{"formula": "a-Al2O3 with a surface OH coverage of 7.2 per nm²", "case": "Mo(CO)6 adsorbed on a full inhibitor layer of 1,2,4-triazole (bound by triazole + OH* → C2H2N3* + H2O; 2.7 per nm²), 1.11 nm² cell", "xc": "r²SCAN+rVV10", "remark": "not checked against measurements; one patch of a glass that a learned potential made; the slab has a lower form", "energy change on adsorption of the intact molecule (negative if bound) [eV]": -0.79}
{"formula": "clean (110) surface of tungsten", "case": "(cyclopentadienyl)tris(dimethylamido)hafnium adsorbed on a full inhibitor layer of butanethiol (bound by BuSH → C4H9* + S* + ½ H2; 2.7 per nm²), less one molecule per cell,, 1.48 nm² cell", "xc": "rev-vdW-DF2//r²SCAN+rVV10", "remark": "not checked against measurements", "energy change on adsorption of the intact molecule (negative if bound) [eV]": -1.12}
{"formula": "m-ZrO2(-111) hydroxylated with 4.5 bridging OH nm⁻²", "case": "bis(ethylcyclopentadienyl)ruthenium adsorbed on a full inhibitor layer of butanal (bound by butanal + H* → C4H9O*; 3.0 per nm²), less one molecule per cell,, 1.33 nm² cell", "xc": "optB88-vdW//r²SCAN+rVV10", "remark": "not checked against measurements", "energy change on adsorption of the intact molecule (negative if bound) [eV]": -1.35}
{"formula": "clean (0001) surface of ruthenium", "case": "(cyclopentadienyl)tris(dimethylamido)hafnium adsorbed on a full inhibitor layer of ethanol (bound by EtOH → C2H5O* + ½ H2; 5.7 per nm²), 1.57 nm² cell", "xc": "r²SCAN+rVV10", "remark": "not checked against measurements", "energy change on adsorption of the intact molecule (negative if bound) [eV]": -0.64}
{"formula": "bare Mo(110)", "case": "bis(ethylcyclopentadienyl)ruthenium adsorbed on a full inhibitor layer of aniline (bound by aniline → C6H6N* + ½ H2; 2.6 per nm²), less one molecule per cell,, 1.54 nm² cell", "xc": "optB88-vdW//r²SCAN+rVV10", "remark": "not checked against measurements", "energy change on adsorption of the intact molecule (negative if bound) [eV]": -0.92}
{"formula": "a-SiO2 with a surface OH coverage of 4.1 per nm²", "case": "(cyclopentadienyl)trimethoxohafnium adsorbed on a full inhibitor layer of acetic acid (bound by AcOH + OH* → C2H3O2* + H2O; 3.4 per nm²), less one molecule per cell,, 1.45 nm² cell", "xc": "ωB97M-V//r²SCAN+rVV10", "remark": "not checked against measurements; one patch of a glass that a learned potential made; the slab has a lower form", "energy change on adsorption of the intact molecule (negative if bound) [eV]": -1.29}
{"formula": "a-HfO2 with a surface OH coverage of 6.7 per nm²", "case": "tetrakis(tert-butoxo)hafnium adsorbed, 2.39 nm² cell", "xc": "HSE06-D3(BJ)//r²SCAN+rVV10", "remark": "not checked against measurements; one patch of a glass that a learned potential made", "energy change on adsorption of the intact molecule (negative if bound) [eV]": -2.52}
{"formula": "bare TiN(100)", "case": "bis(ethylcyclopentadienyl)ruthenium adsorbed on a full inhibitor layer of dichlorodimethylsilane (bound by SiMe2Cl2 → SiC2H6Cl* + Cl*; 1.7 per nm²), less one molecule per cell,, 1.78 nm² cell", "xc": "r²SCAN+rVV10", "remark": "not checked against measurements", "energy change on adsorption of the intact molecule (negative if bound) [eV]": -1.40}
{"formula": "bare Co(0001)", "case": "HfCl4 adsorbed on a full inhibitor layer of (dimethylamino)trimethylsilane (bound by SiMe3(NMe2) → SiC5H14N* + ½ H2; 2.0 per nm²), less one molecule per cell,, 1.47 nm² cell", "xc": "optB88-vdW//r²SCAN+rVV10", "remark": "not checked against measurements", "energy change on adsorption of the intact molecule (negative if bound) [eV]": -2.37}
{"formula": "a-Si3N4 slab terminated by NH2 (4.3 nm⁻²) and NH (4.3 nm⁻²)", "case": "tricarbonyl(trimethylenemethane)ruthenium adsorbed on a full inhibitor layer of butyltrihydroxysilane (bound by Si(nBu)(OH)3 + NH2* → SiC4H11O3* + NH3; 3.4 per nm²), less one molecule per cell,, 1.16 nm² cell", "xc": "HSE06-D3(BJ)//r²SCAN+rVV10", "remark": "not checked against measurements; one patch of a glass that a learned potential made; the reference layer relaxed to a lower form; the slab has a lower form", "energy change on adsorption of the intact molecule (negative if bound) [eV]": -0.70}
{"formula": "AlN(0001) with 0.75 ML NH2 + 0.25 ML NH3 on the surface Al atoms", "case": "(ethylcyclopentadienyl)(pyrrolyl)ruthenium adsorbed, 1.00 nm² cell", "xc": "rev-vdW-DF2//r²SCAN+rVV10", "remark": "not checked against measurements; the polar slab has an unscreened field", "energy change on adsorption of the intact molecule (negative if bound) [eV]": -0.71}
{"formula": "bare TiSi2 (C54) (001)", "case": "dicarbonyl(methylcyclopentadienyl)(nitrosyl)molybdenum adsorbed, 1.57 nm² cell", "xc": "r²SCAN+rVV10", "remark": "not checked against measurements; the adsorbed molecule has a nearly broken bond; the slab has a lower form", "energy change on adsorption of the intact molecule (negative if bound) [eV]": -4.60}
{"formula": "a-TiO2 with a surface OH coverage of 4.1 per nm²", "case": "methoxo(methyl)bis(methylcyclopentadienyl)hafnium adsorbed, 1.46 nm² cell", "xc": "HSE06-D3(BJ)//r²SCAN+rVV10", "remark": "not checked against measurements; one patch of a glass that a learned potential made", "energy change on adsorption of the intact molecule (negative if bound) [eV]": -1.79}
{"formula": "W native oxide, modeled as a-WO3 with 4.1 OH/nm²", "case": "HfCl4 adsorbed on a full inhibitor layer of (dimethylamino)trimethylsilane (bound by SiMe3(NMe2) + H* → SiC3H9* + C2H7N; 2.7 per nm²), less one molecule per cell,, 1.46 nm² cell", "xc": "optB88-vdW//r²SCAN+rVV10", "remark": "not checked against measurements; one patch of a glass that a learned potential made", "energy change on adsorption of the intact molecule (negative if bound) [eV]": -1.21}
{"formula": "4H-SiC(0001), with one OH on each top Si atom", "case": "Mo(CO)6 adsorbed, 0.98 nm² cell", "xc": "r²SCAN+rVV10", "remark": "not checked against measurements; on the hexagonally stacked one of this polytype's two terraces", "energy change on adsorption of the intact molecule (negative if bound) [eV]": -0.42}
{"formula": "Si(100)-2×1:H, with a single H on every dimer atom", "case": "3-hexyne adsorbed, 1.18 nm² cell", "xc": "HSE06-D3(BJ)//r²SCAN+rVV10", "remark": "not checked against measurements", "energy change on adsorption of the intact molecule (negative if bound) [eV]": -0.47}